First-principles data

Compound  System  Functional  Remark  Energy relative to bulk rutile (P42/mnm) [meV per cation]  Energy of the parent bulk crystal relative to bulk rutile (P42/mnm) [meV per cation]
a free-standing (001) film of 8 cation layers cut from anatase (I41/amd) TiO2  bare  HSE06 on r2SCAN+rVV10 geometries  not checked against measurements; these methods wrongly put other TiO2 phases below rutile  151.9  -91.7